We ran DFT-r2SCAN on tetragonal AuTi2HfC (space group P4/mmm) and found that its incompressibility is 180 GPa.

When La2Al7 (space group P-3m1) is calculated with DFT-r2SCAN, the incompressibility is 73 GPa.

When monoclinic Sn3AgY3 (space group C2/m) is calculated with DFT-r2SCAN, the incompressibility is 72 GPa.

When tetragonal Al5RhMg (space group P4/mmm) is calculated with DFT-r2SCAN, the incompressibility is 98 GPa.

We ran DFT-r2SCAN on tetragonal GaPt6Ta (space group P4/mmm) and found that its incompressibility is 253 GPa.

When tetragonal GaMnGe (space group P4/nmm) is calculated with DFT-r2SCAN, the incompressibility is 76 GPa.

When Li8SiO6 (space group P63cm) is calculated with DFT-r2SCAN, the incompressibility is 85 GPa.

When cubic Au4SrTe (space group F-43m) is calculated with DFT-r2SCAN, the incompressibility is 93 GPa.

When triclinic MoTe4Br (space group P-1) is calculated with r2SCAN+rVV10, the incompressibility is 24 GPa.

When monoclinic Al2ZnY8 (space group C2/m) is calculated with DFT-r2SCAN, the incompressibility is 48 GPa.

When Sn3As2S6 (space group P-3) is calculated with r2SCAN+rVV10, the incompressibility is 37 GPa.

When tetragonal InCuMg6 (space group I4/mmm) is calculated with DFT-r2SCAN, the incompressibility is 46 GPa.

We ran DFT-r2SCAN on cubic Al16Ru7Ti6 (space group Fm-3m) and found that its incompressibility is 153 GPa.

When orthorhombic RbYTe2O6 (space group Pnma) is calculated with DFT-r2SCAN, the incompressibility is 27 GPa.

We ran DFT-r2SCAN on Mn2Ni3Rh3 (space group Pmmm) and found that its incompressibility is 196 GPa.

We ran DFT-r2SCAN on tetragonal americium(III) oxybromide (AmOBr) (space group P4/nmm) and found that its incompressibility is 30 GPa.